Simulation summary

rev-vdW-DF2 gives SnGe3AsS2Cl (Pm) a volume of 23.6 Å³ per atom.
GGA-PBEsol predicts that Al2GaInN8Sc4 (P2/m) has a volume of 10.5 Å³ per atom.
GGA-PBEsol gives AlAs2In2P (Pm) a volume of 25.4 Å³ per atom.
r2SCAN+rVV10 predicts that AlGa3N3P (Cm) has a volume of 13.0 Å³ per atom.
GGA-PBE predicts that NaLaTi2O6 (sodium lanthanum titanate) (I-42m) has a volume of 11.8 Å³ per atom.
GGA-PBE gives Hg5Se2Te3 (C2) a volume of 34.4 Å³ per atom.
PW91 gives CuAu-ordered AlAs2Ga a volume of 23.7 Å³ per atom.
GGA-PBEsol predicts that Nb2O8TaTi (Pm) has a volume of 11.4 Å³ per atom.
r²SCAN gives PtNiGeSi (Pmc21) a volume of 14.1 Å³ per atom.
r²SCAN gives Bi2Ca5In2Sr3 (Fmm2) a volume of 36.6 Å³ per atom.
MACE-MPA-0 (machine-learned potential) predicts that Al2AsGaP2 (Imm2) has a volume of 21.6 Å³ per atom.
GGA-PBEsol gives CGeSi2 (Pmn2_1) a volume of 14.8 Å³ per atom.